DFT results

## Rh2As (space group Fm-3m, cubic)
LAK results
remark: not checked against measurements
ρ₀ × λ, isotropic constant electron mean free path: 10.3 ×10⁻¹⁶ Ω m²

## Nb5Cu4Si4 (space group I4/m, tetragonal), r2SCAN lattice parameters and atomic positions
HSE06 hybrid DFT results
product of bulk resistivity and electron mean free path for current along a, with constant mean free path: 32.6 ×10⁻¹⁶ Ω m²
c-axis ρ₀λ figure of merit in the constant-mean-free-path approximation: 23.5 ×10⁻¹⁶ Ω m²
ρλ (constant λ, from direction-averaged σ): 28.8 ×10⁻¹⁶ Ω m²

## Ca2MgPd2 (space group Immm, orthorhombic)
r2SCAN meta-GGA results
remark: not checked against measurements
product of bulk resistivity and electron mean free path for current along a, with constant mean free path: 12.7 ×10⁻¹⁶ Ω m²
ρλ along the b axis at constant λ: 13.8 ×10⁻¹⁶ Ω m²
c-axis ρ₀λ figure of merit in the constant-mean-free-path approximation: 17.4 ×10⁻¹⁶ Ω m²
(ρ₀λ)_avg, average over transport directions, constant mean free path: 14.4 ×10⁻¹⁶ Ω m²

## ZrNiSi (space group Pnma, orthorhombic), geometry optimized at the r²SCAN level, axis convention b < a < c
r²SCAN+SOC results
product of bulk resistivity and electron mean free path for current along a, with constant mean free path: 127 ×10⁻¹⁶ Ω m²
ρλ along the b axis at constant λ: 74.8 ×10⁻¹⁶ Ω m²
c-axis ρ₀λ figure of merit in the constant-mean-free-path approximation: 90.2 ×10⁻¹⁶ Ω m²
ρλ (constant λ, from direction-averaged σ): 92.9 ×10⁻¹⁶ Ω m²

## ordered Zr0.5Ti0.5Te2 (space group P2/m, monoclinic), structure optimized with r2SCAN, axes chosen so that a > c > b
HSE06 hybrid DFT results
remark: without dispersion, so weakly bound layers or chains may lie too far apart
ρλ (constant λ, from direction-averaged σ): 78.9 ×10⁻¹⁶ Ω m²

## RhSn2 (space group Cmce, orthorhombic), structure optimized with r2SCAN, axes chosen so that a > c > b
r2SCAN meta-GGA results
product of bulk resistivity and electron mean free path for current along a, with constant mean free path: 73.8 ×10⁻¹⁶ Ω m²
ρλ along the b axis at constant λ: 16.4 ×10⁻¹⁶ Ω m²
c-axis ρ₀λ figure of merit in the constant-mean-free-path approximation: 16.3 ×10⁻¹⁶ Ω m²
ρλ (constant λ, from direction-averaged σ): 22.1 ×10⁻¹⁶ Ω m²

## LaMgGa (space group P-62m, hexagonal), r2SCAN lattice parameters and atomic positions
LAK results
product of bulk resistivity and electron mean free path for current along a, with constant mean free path: 207 ×10⁻¹⁶ Ω m²
c-axis ρ₀λ figure of merit in the constant-mean-free-path approximation: 89.0 ×10⁻¹⁶ Ω m²
ρλ (constant λ, from direction-averaged σ): 143 ×10⁻¹⁶ Ω m²

## half-Heusler MgAuSn (space group F-43m), r2SCAN structure
DFT (PBEsol) results
ρ₀ × λ, isotropic constant electron mean free path: 12.1 ×10⁻¹⁶ Ω m²

## K3Au5Pb (space group Imma, orthorhombic), at the r2SCAN equilibrium geometry, lattice constants ordered a < c < b
r2SCAN meta-GGA results
product of bulk resistivity and electron mean free path for current along a, with constant mean free path: 25.5 ×10⁻¹⁶ Ω m²
ρλ along the b axis at constant λ: 85.5 ×10⁻¹⁶ Ω m²
c-axis ρ₀λ figure of merit in the constant-mean-free-path approximation: 59.6 ×10⁻¹⁶ Ω m²
ρλ (constant λ, from direction-averaged σ): 44.3 ×10⁻¹⁶ Ω m²

## Ta2Be (space group I4/mcm), r2SCAN structure
r2SCAN meta-GGA results
product of bulk resistivity and electron mean free path for current along a, with constant mean free path: 13.9 ×10⁻¹⁶ Ω m²
c-axis ρ₀λ figure of merit in the constant-mean-free-path approximation: 9.16 ×10⁻¹⁶ Ω m²
ρλ (constant λ, from direction-averaged σ): 11.8 ×10⁻¹⁶ Ω m²

## TiPt8 (space group I4/mmm, tetragonal), r2SCAN lattice parameters and atomic positions
LAK results
product of bulk resistivity and electron mean free path for current along a, with constant mean free path: 7.94 ×10⁻¹⁶ Ω m²
c-axis ρ₀λ figure of merit in the constant-mean-free-path approximation: 7.07 ×10⁻¹⁶ Ω m²
ρλ (constant λ, from direction-averaged σ): 7.62 ×10⁻¹⁶ Ω m²

## LiPdH (space group P4/mmm, tetragonal), r2SCAN lattice parameters and atomic positions
r²SCAN+SOC results
product of bulk resistivity and electron mean free path for current along a, with constant mean free path: 14.9 ×10⁻¹⁶ Ω m²
c-axis ρ₀λ figure of merit in the constant-mean-free-path approximation: 14.6 ×10⁻¹⁶ Ω m²
ρλ (constant λ, from direction-averaged σ): 14.8 ×10⁻¹⁶ Ω m²